Task: estimate the DFT (r2SCAN) result for manganese thiogallate (MnGa₂S₄) in No. 111.
Answer: mean phonon frequency (Mn) 167 cm-1, mean phonon frequency (Ga) 180 cm-1 and mean phonon frequency (S) 260 cm-1

Q: What does DFT (r2SCAN) give for BaLaZnNbO6 in P1?
A: The mean phonon frequency (Ba) is 120 cm-1, the mean phonon frequency (La) is 111 cm-1, the mean phonon frequency (Zn) is 165 cm-1, the mean phonon frequency (Nb) is 255 cm-1 and the mean phonon frequency (O) is 379 cm-1.

Task: estimate the r2SCAN+rVV10 result for MnTeSe₄ in No. 12.
Answer: mean phonon frequency (Mn) 198 cm-1, mean phonon frequency (Te) 116 cm-1 and mean phonon frequency (Se) 125 cm-1

Task: estimate the r2SCAN+U result for SrCaFeP₂O₈ in No. 2.
Answer: mean phonon frequency (Sr) 125 cm-1, mean phonon frequency (Ca) 235 cm-1, mean phonon frequency (Fe) 194 cm-1, mean phonon frequency (P) 637 cm-1 and mean phonon frequency (O) 494 cm-1

Q: What does r2SCAN+rVV10 give for TlLiHPO₃ in No. 5?
A: The mean phonon frequency (Li) is 445 cm-1, the mean phonon frequency (Tl) is 51 cm-1, the mean phonon frequency (H) is 1398 cm-1, the mean phonon frequency (P) is 570 cm-1 and the mean phonon frequency (O) is 459 cm-1.

Q: What does DFT (r2SCAN) give for chalcopyrite copper indium diselenide?
A: The mean phonon frequency is 136 cm-1, the Debye temperature of the mean phonon frequency is 260 K, the widest phonon gap is 17 cm-1, the zero point energy is 25.2 meV/atom and the isochoric specific heat at 298 K is 0.284 J/(g K).
When CuInSe2 (I-42d) is measured, the Debye temperature is 222 K (chalcopyrite, calorimetric, 0 K value, low-temperature specific heat).

Q: What does DFT (r2SCAN) give for ZrCrAgS₄ in No. 74?
A: The mean phonon frequency (Ag) is 87 cm-1, the mean phonon frequency (Cr) is 211 cm-1, the mean phonon frequency (Zr) is 135 cm-1 and the mean phonon frequency (S) is 256 cm-1.

Task: estimate the DFT (r2SCAN) result for RhPtBaO₆ in No. 149.
Answer: mean phonon frequency (Ba) 86 cm-1, mean phonon frequency (Pt) 186 cm-1, mean phonon frequency (Rh) 259 cm-1 and mean phonon frequency (O) 431 cm-1

Task: estimate the DFT (r2SCAN) result for barium hexahydroxocuprate(II) (Ba₂Cu(OH)₆) in No. 14.
Answer: mean phonon frequency (Ba) 98 cm-1, mean phonon frequency (Cu) 201 cm-1, mean phonon frequency (O) 347 cm-1 and mean phonon frequency (H) 1665 cm-1

Q: What does DFT (r2SCAN) give for CoVGe in No. 216?
A: The mean phonon frequency (V) is 257 cm-1, the mean phonon frequency (Co) is 256 cm-1 and the mean phonon frequency (Ge) is 209 cm-1.

Q: What does DFT (r2SCAN) give for RhMnBaO₆ in No. 149?
A: The mean phonon frequency (Ba) is 87 cm-1, the mean phonon frequency (Mn) is 303 cm-1, the mean phonon frequency (Rh) is 259 cm-1 and the mean phonon frequency (O) is 425 cm-1.

Task: estimate the DFT (r2SCAN) result for ZnMg₂TeO₆ in No. 146.
Answer: mean phonon frequency (Mg) 333 cm-1, mean phonon frequency (Zn) 165 cm-1, mean phonon frequency (Te) 262 cm-1 and mean phonon frequency (O) 469 cm-1

Q: What does DFT (r2SCAN) give for PrSr₂SbO₆ in No. 14?
A: The mean phonon frequency (Sr) is 129 cm-1, the mean phonon frequency (Pr) is 152 cm-1, the mean phonon frequency (Sb) is 242 cm-1 and the mean phonon frequency (O) is 389 cm-1.

Q: What does DFT (r2SCAN) give for PdAg₂O₂ in No. 71?
A: The mean phonon frequency is 226 cm-1, the Debye temperature of the mean phonon frequency is 434 K, the widest phonon gap is 0 cm-1, the zero point energy is 42.1 meV/atom and the isochoric specific heat at 298 K is 0.308 J/(g K).

Q: What does r2SCAN+U give for BaCrP₂O₈ in No. 12?
A: The mean phonon frequency (Ba) is 89 cm-1, the mean phonon frequency (Cr) is 343 cm-1, the mean phonon frequency (P) is 617 cm-1 and the mean phonon frequency (O) is 502 cm-1.

Q: What does DFT (r2SCAN) give for Pt₄ZrHf₂Sb₄ in No. 121?
A: The mean phonon frequency (Hf) is 135 cm-1, the mean phonon frequency (Zr) is 193 cm-1, the mean phonon frequency (Pt) is 117 cm-1 and the mean phonon frequency (Sb) is 144 cm-1.

Task: estimate the DFT (r2SCAN) result for ZnNd₂BaO₅ in No. 140.
Answer: mean phonon frequency (Ba) 100 cm-1, mean phonon frequency (Nd) 145 cm-1, mean phonon frequency (Zn) 206 cm-1 and mean phonon frequency (O) 350 cm-1

Task: estimate the r2SCAN+rVV10 result for SnBa₅Te₆ in No. 12.
Answer: mean phonon frequency (Ba) 82 cm-1, mean phonon frequency (Sn) 55 cm-1 and mean phonon frequency (Te) 81 cm-1

Q: What does DFT (r2SCAN) give for BaGeB₂S₆ in No. 1?
A: The mean phonon frequency (Ba) is 72 cm-1, the mean phonon frequency (Ge) is 215 cm-1, the mean phonon frequency (B) is 572 cm-1 and the mean phonon frequency (S) is 277 cm-1.

Q: What does DFT (r2SCAN) give for Au₂SrS₄ in No. 88?
A: The mean phonon frequency (Sr) is 111 cm-1, the mean phonon frequency (Au) is 115 cm-1 and the mean phonon frequency (S) is 262 cm-1.

Q: What does DFT (r2SCAN) give for CaPt5 in P6/mmm?
A: The mean phonon frequency (Ca) is 138 cm-1 and the mean phonon frequency (Pt) is 119 cm-1.

Q: What does DFT (r2SCAN) give for α-iron tetraphosphide?
A: The mean phonon frequency (Fe) is 294 cm-1 and the mean phonon frequency (P) is 351 cm-1.

Task: estimate the r2SCAN+rVV10 result for SrAt2 in P-3m1.
Answer: mean phonon frequency (Sr) 103 cm-1 and mean phonon frequency (At) 50 cm-1

Task: estimate the DFT (r2SCAN) result for RhBO₃ in No. 167.
Answer: mean phonon frequency (Rh) 262 cm-1, mean phonon frequency (B) 893 cm-1 and mean phonon frequency (O) 574 cm-1